rhombohedral rubidium bismuth sulfide (RbBiS2) (space group No. 166) was studied in r²SCAN, where its electronic permittivity equals 6.84, its lowest optical vibration at Γ equals 46 cm⁻¹ and its highest vibration at Γ, with the longitudinal shift equals 263 cm⁻¹.
trigonal La4O4SeS (space group No. 164) was studied in r²SCAN, where its electronic permittivity equals 5.02, its lowest optical vibration at Γ equals 61 cm⁻¹ and its highest vibration at Γ, with the longitudinal shift equals 523 cm⁻¹.
monoclinic cesium gallium tungsten oxide (Cs3GaWO6) (space group No. 10) was studied in r²SCAN, where its electronic permittivity equals 2.78, its lowest optical vibration at Γ equals -51 cm⁻¹ and its highest vibration at Γ, with the longitudinal shift equals 947 cm⁻¹.
Within r²SCAN, rhombohedral potassium iridium sulfide (KIrS2) (space group No. 166) is found to have an electronic permittivity of 7.84, a lowest optical vibration at Γ of 110 cm⁻¹, a highest vibration at Γ, with the longitudinal shift of 347 cm⁻¹, a lowest polar vibration of 110 cm⁻¹ and a static birefringence of 0.58.
Within r²SCAN, monoclinic MgSbSe2I (space group No. 12) is found to have an electronic permittivity of 8.08.
CsTlSO4 (space group P-3m1) was studied in r²SCAN, where its electronic permittivity equals 3.03.
Within r²SCAN, Y2Ti3MoO12 (space group P21/c) is found to have an electronic permittivity of 5.71, a lowest optical vibration of 60 cm⁻¹ and a highest vibration at Γ, with the longitudinal shift of 892 cm⁻¹.
Within r²SCAN, trigonal Bi2GeTe4 (space group No. 164) is found to have an electronic permittivity of 22.06.